The reaction [C5H7O2]* + MoO2Cl2 → Cl* + [C5H7O2]MoO2Cl* at a full inhibitor layer of acetylacetone (enol) (bound by Hacac + OH* → C5H7O2* + H2O; 3.0 per nm²), less one molecule per cell, on hydroxylated monoclinic ZrO2(-111), with 4.5 bridging OH per nm² (1.33 nm² cell, gas at 10 Pa) was studied in transition-state theory on HSE06-D3(BJ)//r2SCAN+rVV10 (remark: not checked against measurements; the reference layer relaxed to a lower form; with estimated vibrations), where its common logarithm of the forward reaction rate coefficient (per second, from the adsorbed state) at 400 °C equals 3.9.